Calculated properties

- BFeSi [C2/m, no. 12]: DFT-r2SCAN iron 3d density of states at the Fermi energy per eV per iron atom 0.20, silicon 3p density of states at the Fermi energy per eV per silicon atom 0.022, boron 2p density of states at the Fermi energy per eV per boron atom 0.030
- Dy2Ge5Rh3 [Ibam, no. 72]: DFT-r2SCAN dysprosium 5d density of states at the Fermi energy per eV per dysprosium atom 0.47, rhodium 4d density of states at the Fermi energy per eV per rhodium atom 0.58, germanium 4s density of states at the Fermi energy per eV per germanium atom 0.044, germanium 4p density of states at the Fermi energy per eV per germanium atom 0.27
- HfNiTi [Cmcm, no. 63]: DFT-r2SCAN hafnium 5d density of states at the Fermi energy per eV per hafnium atom 0.52, titanium 3d density of states at the Fermi energy per eV per titanium atom 0.87, nickel 3d density of states at the Fermi energy per eV per nickel atom 0.44
- AuBa2Pd [P2_1/m, no. 11]: DFT-r2SCAN barium 5d density of states at the Fermi energy per eV per barium atom 0.76, palladium 4d density of states at the Fermi energy per eV per palladium atom 0.097, gold 5d density of states at the Fermi energy per eV per gold atom 0.036
- CuIn4Zr5 [P4/mmm, no. 123]: DFT-r2SCAN zirconium 4d density of states at the Fermi energy per eV per zirconium atom 0.90, copper 3d density of states at the Fermi energy per eV per copper atom 0.13, indium 5s density of states at the Fermi energy per eV per indium atom 0.022, indium 5p density of states at the Fermi energy per eV per indium atom 0.14
- Ni2RuU [P4/mmm, no. 123]: DFT-r2SCAN uranium 6d density of states at the Fermi energy per eV per uranium atom 0.047, uranium 5f density of states at the Fermi energy per eV per uranium atom 1.32, nickel 3d density of states at the Fermi energy per eV per nickel atom 0.082, ruthenium 4d density of states at the Fermi energy per eV per ruthenium atom 0.074
- CoIr2 [Immm, no. 71]: DFT-r2SCAN cobalt 3d density of states at the Fermi energy per eV per cobalt atom 1.16, iridium 5d density of states at the Fermi energy per eV per iridium atom 1.01
- Ag3Br6Cl2Re [C2/m, no. 12]: r²SCAN+rVV10 silver 4d density of states at the Fermi energy per eV per silver atom 0.42, rhenium 5d density of states at the Fermi energy per eV per rhenium atom 0.65, bromine 4p density of states at the Fermi energy per eV per bromine atom 0.25, chlorine 3p density of states at the Fermi energy per eV per chlorine atom 0.50